Computed values

Ti2TaMn3 (P4/mmm), (110) surface, 8.4 Å film
functional: r²SCAN
remark: doubtful
mean distance to the nearest neighbour: 2.519 Å
distance between the film's outermost nuclei: 6.378 Å
shortest distance between two atoms: 2.504 Å

triclinic intermetallic Sr4Ca6PdIr3 (P1)
functional: PBEsol
density of states within about 0.4 eV of the Fermi level: 0.472 states/eV per atom
energy of mixing from Sr2Ca3Ir2 and Sr2Ca3Pd2 in the C2/m structure: -8.720 meV/atom

orthorhombic iridium indium oxide (IrIn2O6) (Pnnm), (001)-oriented surface, 13.1 Å film
functional: r2SCAN+D3(BJ)
surface energy: 1.69 J/m²

tetragonal In2Al2AsSb3 (P-4m2), neutral Sb on the In site, 32-atom cell, from the pure elements
functional: MACE-MPA-0 (machine-learned potential)
defect formation energy: 0.93 eV

orthorhombic Hf3TaSiC (Aem2)
functional: PET-MAD-S 1.6 (machine-learned potential)
elastic Debye temperature: 369.7 K

Ni2SnO4 (Fd-3m)
functional: r²SCAN
net moment: 0.57 μB per atom

orthorhombic hafnium gallium nitride (Hf3GaN) (Cmcm), neutral native Hf interstitial, 30-atom cell
functional: r²SCAN
largest shift of a host atom: 0.801 Å

orthorhombic calcium platinum oxide (Ca2PtO4) (Pbam), (100)-oriented surface, 14.3 Å film
functional: r2SCAN+rVV10
ionization potential: 4.42 eV

trigonal cesium manganese bismuth chloride (CsMnBiCl6) (P312), neutral native Cl interstitial, 27-atom cell
functional: PBEsol
net spin moment of the cell: 14 μB
largest spin moment on one atom: 4.408 μB

cubic copper zinc arsenide (CuZnAs) (F-43m)
functional: PBEsol
remark: without LO-TO splitting
top optical phonon: 196 cm⁻¹

cubic lead niobium fluoride (PbNbF6) (Fm-3m), Ta on the Nb site, 1 in 4
functional: r²SCAN
lattice constant a: 8.882 Å
mean distance from the doped site to its 6 nearest neighbours: 1.943 Å
change in volume per atom: 0.246 %

monoclinic In4As3PS4 (Cm)
functional: r²SCAN
volume: 21.8 Å³ per atom

cubic yttrium copper oxide (YCu6O8) (Fm-3m)
functional: HSE06
density of states within about 0.4 eV of the Fermi level: 0.330 states/eV per atom

tetragonal intermetallic Ru2Rh9Pt (P4/mmm), neutral vacancy on the Rh sublattice (site 4 of 4), 48-atom cell
functional: vdW-DF2
density of states within about 0.4 eV of the Fermi level: 1.281 states/eV per atom

ilmenite NiTiO3 (R-3), Ta substituting for Ni, 1 in 8
functional: r2SCAN0
remark: not the ground state
calculated widest gap near the Fermi level: 3.482 eV
calculated gap between filled and empty levels: 0.000 eV
net spin moment of the cell: 11 μB
largest spin moment on one atom: 1.757 μB

tetragonal Cs2TeCl4Br2 (I4/mmm)
functional: PBEsol
mean electron mass: 0.52 electron masses